Formula; Symmetry; Theory; Result
trigonal Ga2InCsCl8; P-3; r²SCAN+rVV10; "me* in the ab plane 0.59 m₀; electron mass parallel to the c-axis 0.62 m₀"
tetragonal GaZn2IrBa; P4/mmm; r²SCAN; "unscreened Drude plasma energy 3.06 eV; minimum unscreened plasma energy over polarizations 3.00 eV; position of the lowest plasmon resonance 12.34 eV; solar energy absorption of an opaque layer 63 %; luminous transmittance T_lum for a 10 nm thin film 35 %; hyperbolic window width 0.00 eV"
trigonal RhPbRbCl6; P312; HSE06; calculated band-gap energy 2.91 eV
triclinic Sn4CaSe6; P1; r²SCAN; r2SCAN-calculated gap in the absence of spin-orbit effects 0.57 eV
Au3In2Ge; Cmc21; r²SCAN; "nearest-neighbour bond length d(Au–Ge) 2.58 Å; nearest-neighbour bond length d(Au–In) 2.82 Å"
orthorhombic SnCa2P; Cmcm; r²SCAN+rVV10; electronic density of states N(EF) with SO coupling 0.21 per eV per atom
orthorhombic Ga2Sr3Ge2; Immm; r²SCAN; "mean atoms-in-molecules (AIM) charge on Sr 1.33 e; mean atoms-in-molecules (AIM) charge on Ga -0.53 e; mean atoms-in-molecules (AIM) charge on Ge -1.47 e"
tetragonal Al2Rh2MnTi2Mg; P-4m2; r²SCAN; bulk elastic modulus 142 GPa